r²SCAN predicts that monoclinic La2MgPtO6 [#14] (temperature: 900, carriers: electrons, doping: 19) has a ratio of the best axis's peak power factor with electrons at 900 K by AMSET to the worst axis's at that doping of 1.7, a peak figure of merit with electrons at 900 K for an assumed lattice of 0.18, an electrons' deformation potential of 4.3 eV, an electronic permittivity, as AMSET was given it of 5.0, a static permittivity, as AMSET was given it of 18.9 and a polar phonon's effective energy of 50 meV.
r²SCAN gives Rb2WO4 [C2/m] (temperature: 900, carriers: electrons, doping: 19) a ratio of the best axis's peak power factor with electrons at 900 K by AMSET to the worst axis's at that doping of 3.9, a peak figure of merit with electrons at 900 K for an assumed lattice of 0.07, an electrons' deformation potential of 1.4 eV, an electronic permittivity, as AMSET was given it of 2.5, a static permittivity, as AMSET was given it of 6.2 and a polar phonon's effective energy of 22 meV.
r²SCAN predicts that hexagonal ScAlO3 [#185] (temperature: 900, carriers: electrons, doping: 19) has a ratio of the best axis's peak power factor with electrons at 900 K by AMSET to the worst axis's at that doping of 1.4, a peak figure of merit with electrons at 900 K for an assumed lattice of 0.16, an electrons' deformation potential of 1.8 eV, an electronic permittivity, as AMSET was given it of 3.8, a static permittivity, as AMSET was given it of 13.0 and a polar phonon's effective energy of 86 meV.